A (11-20)-oriented surface of hexagonal Ba3Sr (P-6m2) (8.6 Å film) was studied in PET-OMAD-S (machine-learned potential), where its surface energy equals 0.3 J/m². A (101)-oriented surface of tetragonal YRh2Zn2 (P4/mbm) (11.2 Å film) was studied in r2SCAN+D3(BJ)-ATM (remark: doubtful: the cell, or its vacuum, may be too small for this result), where its surface energy equals 1.4 J/m². Within MS-PBEl, a (10-10)-oriented surface of hexagonal Au3Ag3Al2 (P-62m) (6.3 Å film) (remark: doubtful: it includes the strain energy of another functional's geometry) is found to have a surface energy of 1.1 J/m². Within r2SCAN meta-GGA, a (100)-oriented surface of orthorhombic PbSnSe2 (Cmmm) (10.6 Å film) (remark: doubtful) is found to have a surface energy of 0.4 J/m². A (001)-oriented surface of tetragonal RhGa4 (P-421c) (6.5 Å film) was studied in PET-OMat-S (machine-learned potential), where its surface energy equals 0.9 J/m². A (010)-oriented surface of orthorhombic VPd5 (Cmmm) (11.4 Å film) was studied in HISS (remark: doubtful: it includes the strain energy of another functional's geometry), where its surface energy equals 1.3 J/m². The (001) surface of NpAs (Fm-3m) (14.3 Å film) was studied in DFT-LDA (remark: doubtful: it includes the strain energy of another functional's geometry), where its surface energy equals 1.2 J/m². Within DFT (PBEsol), a (110)-oriented surface of orthorhombic SrSn2Te3 (Pmc21) (4.0 Å film) is found to have a surface energy of 0.3 J/m². Within r2SCAN meta-GGA, a (100)-oriented surface of monoclinic Ca3Ir2B (C2/c) (9.0 Å film) is found to have a surface energy of 1.1 J/m². A (100)-oriented surface of orthorhombic VNi5 (Cmmm) (5.2 Å film) was studied in MEAM (force field), where its surface energy equals 2.1 J/m². The (101) surface of Hf4CuGa (P4/mcc) (8.1 Å film) was studied in r2SCAN+SOC (remark: doubtful: it includes the strain energy of another functional's geometry), where its surface energy equals 1.9 J/m². Within TM, a (100)-oriented surface of tetragonal SrPt2GaGe (P4/nmm) (6.5 Å film) (remark: doubtful: it includes the strain energy of another functional's geometry) is found to have a surface energy of 1.1 J/m². A (001)-oriented surface of monoclinic Pd8AuIn2 (C2/m) (12.1 Å film) was studied in HSE06 hybrid DFT (remark: doubtful: it includes the strain energy of another functional's geometry), where its surface energy equals 1.4 J/m². Within SevenNet-l3i5 (machine-learned potential), the (11-20) surface of BaAuO2 (R-3m) (8.4 Å film) is found to have a surface energy of 0.4 J/m². Within MACE-MPA-0 (machine-learned potential), a (11-20)-oriented surface of rhombohedral Ti2VMoC4 (R3m) (6.0 Å film) is found to have a surface energy of 2.7 J/m². Within HSE06 hybrid DFT, a (100)-oriented surface of tetragonal SrZnBiSb (I4/mmm) (9.0 Å film) (remark: doubtful: it includes the strain energy of another functional's geometry) is found to have a surface energy of 0.5 J/m². A (110)-oriented surface of tetragonal ZrPd2In (P4/mmm) (7.2 Å film) was studied in DFT-LDA (remark: doubtful: it includes the strain energy of another functional's geometry), where its surface energy equals 1.4 J/m². A (100)-oriented surface of triclinic LaCoN3 (P-1) (16.2 Å film) was studied in BLYP (remark: doubtful: it includes the strain energy of another functional's geometry), where its surface energy equals 0.5 J/m². Within r2SCAN meta-GGA, a (101)-oriented surface of scheelite LuVO4 (4.5 Å film) is found to have a surface energy of 0.8 J/m². A (100)-oriented surface of tetragonal PtPd3 (I4/mmm) (5.8 Å film) was studied in EAM (force field), where its surface energy equals 1.8 J/m². Within DFT (PBEsol), a (001)-oriented surface of tetragonal RuRh4 (I4/m) (3.8 Å film) is found to have a surface energy of 3.0 J/m². Within DFT-LDA, a (10-10)-oriented surface of trigonal BaV2CoO8 (P-3) (4.5 Å film) (remark: doubtful: it includes the strain energy of another functional's geometry) is found to have a surface energy of 0.6 J/m². A (010)-oriented surface of monoclinic LiVTiSe4 (Cm) (8.7 Å film) was studied in r2SCAN meta-GGA (remark: doubtful: it includes the strain energy of another functional's geometry), where its surface energy equals 0.5 J/m². Within r2SCAN meta-GGA, a (001)-oriented surface of orthorhombic ZnSe (Pmmn) (8.0 Å film) is found to have a surface energy of 1.1 J/m². As measured, ZnSe (F-43m) has a surface energy of 0.6 J/m² ((110) face, fracture energy, fracture experiments).